Computed values

At the PBE0 level, ZrSe3 (P21/m) shows a low-frequency dielectric constant of 10.1.